First-principles data

Compound  Symmetry  System  Method  Remark  Result
hydrogen-passivated Si(100)-2×1 surface with a single H on every dimer atom  -  O atom (in CO; bonded to C) of reacted CO (inserted into a surface Si-Si bond), adsorbate coverage of 0.85 per nm²  r2SCAN on r2SCAN+rVV10 geometries  other products may be lower  Bader charge of O (ground state) -1.09 e
dried a-SiO2 with strained, exposed Si atoms and 1.4 free OH groups per nm²  -  O atom (bonded to C and Si, and to Si of the surface; O-C 1.43 Å, O-Si 1.85 Å, O-surface Si 1.87 Å) of intact adsorbed Si(nPr)(OMe)3, adsorbate coverage of 0.69 per nm²  r2SCAN on r2SCAN+rVV10 geometries  one small patch, and a learned potential made the glass; the surface is metastable, as it has a lower form  Bader charge of O (ground state) -1.42 e; Bader charge of O (with the core hole, counting its charge) -0.83 e; adsorbate's gain of Bader electrons with the core hole (which overstates the charge transfer) 0.15
monoclinic HfO2  P21/c  Si on Hf's site next to interstitial O, charge -2, on the O site with 3 Hf at 2.04 to 2.14 Å  r2SCAN  -  Bader charge of O (one atom 0.5 Å from the defect's centre) -1.32 e; Bader charge of Hf (one atom 1.7 Å from the defect's centre) 2.63 e; Bader charge of O (one atom 2.2 Å from the defect's centre) -1.45 e; Bader charge of O (mean over 2 atoms 2.3 Å from the defect's centre) -1.33 e; Bader charge of Hf (mean over 3 atoms 2.4 Å from the defect's centre) 2.65 e; Bader charge of O (one atom 2.5 Å from the defect's centre) -1.28 e
p(2×1)-O/Mo(110) (0.5 ML, threefold hollow)  -  O atom (in CHO2; bonded to C, and to Mo of the surface; accepting an H bond from O) of reacted HCOOH (split into CHO2 (on Mo) and H (on O)), adsorbate coverage of 0.89 per nm²  r2SCAN on r2SCAN+rVV10 geometries  other products may be lower  Bader charge of O (ground state) -1.24 e; Bader charge of O (with the core hole, counting its charge) -0.76 e; adsorbate's gain of Bader electrons with the core hole (which overstates the charge transfer) 0.61
wurtzite zinc oxide  P6_3mc  V_O, charge 0, atom: O with 4 Zn at 1.96 to 1.98 Å, 5.2 Å from the defect  r2SCAN  the vacancy's electrons may be shared out unevenly  Bader charge of O (ground state) -1.27 e; change in the Bader charge of O (from the perfect crystal) 0.00 e
sapphire (alumina)  -  In_Al, charge state 0  r2SCAN  -  Bader charge of O (mean over 3 atoms 2.0 Å from the defect's centre) -1.56 e; Bader charge of O (mean over 3 atoms 2.2 Å from the defect's centre) -1.60 e; Bader charge of Al (one atom 2.8 Å from the defect's centre) 2.51 e; Bader charge of Al (mean over 3 atoms 2.9 Å from the defect's centre) 2.51 e; Bader charge of O (mean over 3 atoms 3.2 Å from the defect's centre) -1.67 e; Bader charge of Al (mean over 2 atoms 3.2 Å from the defect's centre) 2.51 e
InGaZnO4  P2/m  Zn on Ga's site next to interstitial H, Ga and Zn ordered in rows, charge 0, atom: O with 1 H at 0.97 Å and 3 Zn at 2.00 to 2.10 Å, 1.0 Å from the defect  r2SCAN  -  Bader charge of O (ground state) -1.31 e; change in the Bader charge of O (from the perfect crystal) -0.01 e
Ru(0001)-(2×2) with 0.25 ML of O in hcp sites  -  O atom (bonded to O, and to 2 Ru of the surface) of intact adsorbed O3, adsorbate coverage of 0.99 per nm²  r2SCAN on r2SCAN+rVV10 geometries  at best metastable, as a reacted form is lower  Bader charge of O (ground state) -0.48 e; Bader charge of O (with the core hole, counting its charge) -0.38 e; adsorbate's gain of Bader electrons with the core hole (which overstates the charge transfer) 0.83
anatase TiO2  I41/amd  Sn on Ti's site, charge 0  r2SCAN  -  Bader charge of O (mean over 4 atoms 2.0 Å from the defect's centre) -1.21 e; Bader charge of O (mean over 2 atoms 2.1 Å from the defect's centre) -1.21 e; Bader charge of Ti (mean over 4 atoms 3.1 Å from the defect's centre) 2.33 e; Bader charge of Ti (mean over 4 atoms 3.8 Å from the defect's centre) 2.33 e; Bader charge of O (one atom 3.9 Å from the defect's centre) -1.17 e
MgO  Fm-3m  Ge on Mg's site, charge +2  r2SCAN  -  Bader charge of O (mean over 6 atoms 1.9 Å from the defect's centre) -1.55 e; Bader charge of Mg (mean over 9 atoms 3.0 Å from the defect's centre) 1.67 e; Bader charge of Mg (mean over 2 atoms 4.3 Å from the defect's centre) 1.68 e
clean Ir(111) surface  -  O atom (in ClMoO2; bonded to Mo, and to Ir of the surface; one of 2 alike) of the adsorbed product of the step MoO2Cl2 → MoO2Cl* + Cl*, adsorbate coverage of 0.98 per nm²  r2SCAN on r2SCAN+rVV10 geometries  the product may have lower forms  Bader charge of O (ground state) -0.85 e; Bader charge of O (with the core hole, counting its charge) -0.62 e; adsorbate's gain of Bader electrons with the core hole (which overstates the charge transfer) 0.85
HfSiO4 (hafnium silicate)  I4_1/amd  V_Hf–H_i pair, charge state -3  r2SCAN  -  Bader charge of O (one atom 1.5 Å from the defect's centre) -1.49 e; Bader charge of O (one atom 2.2 Å from the defect's centre) -1.46 e; Bader charge of O (one atom 2.3 Å from the defect's centre) -1.48 e; Bader charge of O (mean over 2 atoms 2.4 Å from the defect's centre) -1.46 e; Bader charge of O (one atom 2.5 Å from the defect's centre) -1.46 e; Bader charge of O (one atom 2.8 Å from the defect's centre) -1.45 e
beta-Ga2O3  C2/m  C on O's site next to a vacancy of O, charge -2, on the O site with 3 Ga at 1.84 to 1.94 Å and the O site with 4 Ga at 1.87 to 2.07 Å  r2SCAN  -  Bader charge of O (one atom 4.4 Å from the defect's centre) -1.30 e
bare NiAl(110)  -  O atom (bonded to S, and to Al of the surface) of intact adsorbed SO2, coverage 1.08 per nm²  r2SCAN on r2SCAN+rVV10 geometries  -  Bader charge of O (ground state) -1.37 e; Bader charge of O (with the core hole, counting its charge) -0.84 e; adsorbate's gain of Bader electrons with the core hole (which overstates the charge transfer) 0.61
bixbyite indium oxide  Ia-3  V_In–H_i pair, q = -2, 6-fold coordinated In site, host In–O bond lengths 2.13–2.23 Å  r2SCAN  -  Bader charge of O (one atom 1.5 Å from the defect's centre) -1.35 e; Bader charge of O (one atom 1.9 Å from the defect's centre) -1.26 e; Bader charge of O (mean over 2 atoms 2.7 Å from the defect's centre) -1.27 e; Bader charge of O (one atom 2.8 Å from the defect's centre) -1.26 e; Bader charge of O (one atom 3.1 Å from the defect's centre) -1.26 e; Bader charge of In (one atom 3.1 Å from the defect's centre) 1.93 e
clean C54-TiSi2(001) slab  -  O atom (bonded to O, and to Ti of the surface) of intact adsorbed O2, adsorbate coverage of 0.64 per nm²  r2SCAN on r2SCAN+rVV10 geometries  the thin slab distorts; the surface is metastable, as it has a lower form; at best metastable, as a reacted form is lower  Bader charge of O (ground state) -0.60 e; Bader charge of O (with the core hole, counting its charge) -0.42 e; adsorbate's gain of Bader electrons with the core hole (which overstates the charge transfer) 0.76